Calculated properties

WC predicts that CsIn$_{2}$ (Imma) (remark: doubtful: it includes the strain energy of another functional's geometry) has a formation energy of -0.12 eV/atom.
MACE-MPA-0 (machine-learned potential) gives LaPt2Zn2 (P4/mmm) a second-order elastic constant C$_{44}$ of 30.48 GPa, a Poisson's ratio (Voigt–Reuss–Hill average) of 0.362, a polycrystalline longitudinal sound velocity of 3.512 km/s, a v$_{t}$ (polycrystal) of 1.634 km/s and a Debye temperature Θ$_{D}$ from the average sound velocity of 202.1 K.